Q: What does r2SCAN+rVV10 give for C14H28N2O8 (P-1)?
A: The dE_g/dP is -42.7 meV/GPa, the calculated bandgap volume deformation potential αV is 0.86 eV, the calculated slope of the minimum direct gap vs. ln(V/V0) is 0.61 eV and the hydrostatic bulk modulus is 20.1 GPa.

Q: What does r2SCAN+rVV10 give for C22H28N4O6 (P-1)?
A: The average Bader charge of C is 0.42 e, the average Bader charge of H is 0.13 e, the average Bader charge of O is -1.25 e and the average Bader charge of N is -1.32 e.